DFT results

gaseous Ta(NMe2)5, name: pentakis(dimethylamido)tantalum (PDMAT)
functional: ωB97X-D3(BJ)
zero-point energy: 11.243 eV

Ru at the Σ5 (310)[001] symmetric tilt grain boundary in fcc Cu, 1.24 solute atoms per nm²
functional: PBEsol
remark: the same calculation in r2SCAN missed its lab check
ΔE_seg of the lowest-energy segregation site vs. the most stable bulk Cu site (negative = favourable): -0.24 eV

BO* dissociation to B* and O* on the Al-terminated Al3Ti(110) surface
functional: harmonic transition-state theory on RPBE//rev-vdW-DF2
decadic logarithm of the forward rate coefficient in s⁻¹ at 200 °C: -2.4
decadic logarithm of the forward rate coefficient in s⁻¹ at 300 °C: 0.3
decadic logarithm of the forward rate coefficient in s⁻¹ at 400 °C: 2.1

Si(001)–SiO2 interface subjected to a biaxial compression of 1.5%, Si atom (bonded to 3 Si at 2.31 to 2.37 Å; 0.0 Å from the defect's centre; 0.7 Å into the Si from the interface) at a Si dangling bond (backed by three Si, a centre of the Pb family) (charge -1; 0.7 Å into the Si from the interface) in a stack
functional: HSE06 ΔSCF
remark: atoms' shifts narrowly missed their lab check; one small model of the interface; the frozen core made Si's shifts 12% too large in test molecules
E_B(Si 2p, with defect) − E_B(Si 2p, same atom without defect): -1.52 eV

alpha-N4Si3, Au_{Si} defect, on the 6c site with 4 N neighbours at a mean 1.74 Å
functional: HSE06
ZPL position for electron capture by a center of charge -1: 3.39 eV
relaxation energy E_rel (electron capture, initial charge -1): 1.43 eV
average phonon energy for electron capture in charge state -1: 69 meV
configuration-coordinate crossing-point barrier for electron capture by the -1 charge state: 0.67 eV
luminescence peak if a centre of charge -1 captures an electron radiatively: 1.96 eV
emission FWHM at 300 K for electron capture in charge state -1: 0.79 eV

an isolated pair of neutral Pd and I atoms, lowest electronic state found, head-on collision, by centre-of-mass energy
functional: scalar-relativistic ωB97M-V
remark: not checked against measurements
distance of closest approach at 1 eV: 1.987 Å
distance of closest approach at 3 eV: 1.890 Å
distance of closest approach at 10 eV: 1.709 Å
distance of closest approach at 30 eV: 1.491 Å
distance of closest approach at 100 eV: 1.225 Å
distance of closest approach at 300 eV: 0.982 Å

clean W(110), ordered monolayer of the alkyne C8H6 (R-C≡CH → RCC* + ½ H2, R = phenyl), 4.72 molecules per nm², 2 per cell
functional: rev-vdW-DF2
remark: this kind of calculation missed its lab check; such changes were mostly too negative
ΔWF upon coating: -1.06 eV

vacancy-compensated Sc-doped Pca2₁ ZrO2, Sc on 6.25% of cation sites and vacancies on 1.56% of O sites, clamped to the polar phase's (001) plane at -2% biaxial strain, in its own lowest orientation, one quasi-random Zr30Sc2O63 cell
functional: HSE06 on r²SCAN+rVV10 geometries
remark: not checked against measurements
ΔE relative to the polar Pca2_1 film: -22.3 meV per formula unit

sellaite (F2Mg), S_{F} defect
functional: r²SCAN with HSE06 band edges
remark: this method missed its lab check on levels
zero-phonon energy for hole capture at a centre of charge -1: 5.71 eV
reorganization energy for hole capture by the q = -1 defect: 2.04 eV
mean phonon energy ħω for hole capture at q = -1: 47 meV
lower bound on the HR factor for hole capture at charge -1: 44.0
classical barrier for nonradiative hole capture in charge state -1: 1.64 eV
PL band width W(300 K) for hole capture by the -1 state: 0.86 eV

HCHO(ads) on bare monoclinic-phase HfO2(-111), coverage 0.76 per nm², intact
functional: r²SCAN+rVV10
remark: a bond of the surface opens
surface distortion energy: 1.68 eV
deformation energy of the adsorbate: 1.62 eV
interaction energy of the deformed adsorbate and surface: -5.24 eV
nonlocal dispersion contribution to the adsorption energy: -0.19 eV
zero-point energy change upon adsorption (ΔZPE): 0.18 eV
harmonic wavenumber of the highest-frequency adsorbate mode: 3013 cm⁻¹

the second transition state in the aqueous cleavage of the Si-B bond of Si(OH)3-BH3⁻ (a cluster model of boron-doped silicon) by water, 3 further explicit waters, in pure water, direct path with no adduct; at this point: 2 H transfers
functional: B3LYP-D4/C-PCM
Si–B(leaving group) distance: 2.206 Å
unsigned wavenumber of the imaginary mode: 896 cm⁻¹

Ir3Si [I4/mcm]
functional: r²SCAN+rVV10//rev-vdW-DF2
formation enthalpy at 298 K including harmonic vibrational contributions: -0.395 eV atom⁻¹